Simulation summary

InGaZnO4 (amorphous, low density, 5.53 g/cm³), O atom (neighbours Ga at 1.85 Å (which has 4 O), Zn at 1.93 Å (4 O), In at 2.11 Å (5 O), Zn at 2.41 Å (5 O)), defect-free, quenched sample 2, 1 eV broadening, energy scale calibrated to ZnO's measured peak
functional: r2SCAN with half a core hole
remark: such values missed their lab check; a learned potential made the glass
O K-edge absorption threshold (taken at a cross-section of 0.25 Mb): 531.93 eV
absorption-weighted mean photon energy ⟨E⟩ at the O K edge from 528 to 548 eV: 539.03 eV
O K-edge NEXAFS peak position (1st of 2): 537.8 eV
hν at the 2nd of 2 O K-edge absorption maxima: 540.0 eV

amorphous In-Ga-Zn oxide (In:Ga:Zn = 3:1:1), O atom (neighbours Zn at 1.97 Å (which has 4 O), In at 2.14 Å (6 O), In at 2.31 Å (6 O), In at 2.51 Å (6 O)), defect-free, quenched sample 1, 1 eV broadening, energy scale calibrated to ZnO's measured peak
functional: LAK with a full core hole on r2SCAN geometries
remark: such values missed their lab check; a learned potential made the glass
O K-edge absorption threshold (taken at a cross-section of 0.25 Mb): 530.94 eV
absorption-weighted mean photon energy ⟨E⟩ at the O K edge from 528 to 548 eV: 538.07 eV
O K-edge NEXAFS peak position (1st of 3): 533.4 eV
hν at the 2nd of 3 O K-edge absorption maxima: 536.6 eV
oxygen K-edge NEXAFS peak position (3rd peak out of 3): 538.9 eV